Calculated properties

crystal & case & method & remark & formation energy (charge +1) [eV] & formation energy (charge 0) [eV] \\
\hline
O vacancy near the Al₂O₃/In-terminated InP(001) interface & 1.1 Å into the amorphous Al2O3 from interface 1, the upper cation-terminated (001) face of InP against Al2O3, at a site bonded to 2 Al + 1 In, Fermi level at the VBM of InP, against O2 molecules & HISS & one site in one model; not checked against measurements & 3.29 & 4.67 \\